Calculated properties

Calculations on a Re interstitial (Re_i) in diamond cubic silicon (Fd-3m, #227) (charge -1, spin 1, about Td symmetry, nucleus: Si with 4 Si at 2.35 to 2.38 Å and 1 Re at 2.71 Å, 2.71 Å from the atom with the most spin, mean of 6 alike) with hybrid DFT (HSE06) (remark: sensitive to the k-mesh; rough, as it's sensitive to the k-mesh; the isotropic part lacks core polarization) yield an isotropic hyperfine constant a(²⁹Si) of 13.0 MHz and an A_dip(²⁹Si) (A∥ = A_iso + 2A_dip) of -0.58 MHz.